Simulation summary

Calculations on dimethylbis(methylcyclopentadienyl)hafnium adsorbed on a full inhibitor layer of bis(dimethylamino)dimethylsilane (bound by SiMe2(NMe2)2 + H* → SiC4H12N* + C2H7N; 2.1 per nm²) on a-SiO2 with an OH site density of 4.1 sites/nm² (in-plane cell area 1.45 nm²) with HSE06-D3(BJ)//r²SCAN+rVV10 (remark: not checked against measurements; one patch of a glass that a learned potential made; the slab has a lower form) yield a molecular ΔE_ads (negative for binding) of -0.97 eV.

With optB88-vdW//r²SCAN+rVV10, we obtain for MoOF4 adsorbed on a full inhibitor layer of (dimethylamino)trimethylsilane (bound by SiMe3(NMe2) → SiC5H14N* + ½ H2; 2.0 per nm²), less one molecule per cell, on bare Mo(110) (1.54 nm² cell) (remark: not checked against measurements) a molecular ΔE_ads (negative for binding) of -3.95 eV.

Calculations on MoO2Cl2 adsorbed on a full inhibitor layer of aniline (bound by aniline + OH* → C6H6N* + H2O; 4.5 per nm²) on a-Al2O3 with an OH site density of 7.2 sites/nm² (in-plane cell area 1.11 nm²) with r²SCAN+rVV10 (remark: not checked against measurements; one patch of a glass that a learned potential made; the slab has a lower form) yield a molecular ΔE_ads (negative for binding) of -0.31 eV.

With rev-vdW-DF2//r²SCAN+rVV10, we obtain for tetrakis(dimethylamido)hafnium adsorbed on a full inhibitor layer of trichloro(propyl)silane (bound by Si(nPr)Cl3 + H* → SiC3H7Cl2* + HCl; 2.6 per nm²) on amorphous Si3N4 with 4.3 NH2 and 4.3 NH per nm² (1.16 nm² cell) (remark: not checked against measurements; one patch of a glass that a learned potential made; the slab has a lower form) a molecular ΔE_ads (negative for binding) of -0.69 eV.

With rev-vdW-DF2//r²SCAN+rVV10, we obtain for tricarbonyl(trimethylenemethane)ruthenium adsorbed on a full inhibitor layer of trimethoxy(propyl)silane (bound by Si(nPr)(OMe)3 + H* → SiC5H13O2* + CH4O; 1.6 per nm²) on a-Ta2O5 with an OH site density of 4.7 sites/nm² (in-plane cell area 1.27 nm²) (remark: not checked against measurements; one patch of a glass that a learned potential made; the slab has a lower form) a molecular ΔE_ads (negative for binding) of -0.62 eV.

Calculations on (cyclopentadienyl)tris(dimethylamido)hafnium adsorbed on a full inhibitor layer of butanoic acid (bound by nPrCOOH → C4H7O2* + ½ H2; 6.3 per nm²) on bare Ru(0001) slab (in-plane cell area 1.57 nm²) with optB88-vdW//r²SCAN+rVV10 (remark: not checked against measurements) yield a molecular ΔE_ads (negative for binding) of -0.81 eV.

With ωB97M-V//r²SCAN+rVV10, we obtain for HfCl4 adsorbed on a full inhibitor layer of acetylacetone (enol) (bound by Hacac + OH* → C5H7O2* + H2O; 2.0 per nm²), less one molecule per cell, on a-TiO2 with an OH site density of 4.1 sites/nm² (in-plane cell area 1.46 nm²) (remark: not checked against measurements; a better pose may have been missed; one patch of a glass that a learned potential made) a molecular ΔE_ads (negative for binding) of -1.90 eV.

With optB88-vdW//r²SCAN+rVV10, we obtain for MoO2Cl2 adsorbed on a full inhibitor layer of butylphosphonic acid (bound by BuPO3H2 → PC4H10O3* + ½ H2; 5.6 per nm²) on pristine TiN(100) (in-plane cell area 1.78 nm²) (remark: not checked against measurements) a molecular ΔE_ads (negative for binding) of -0.57 eV.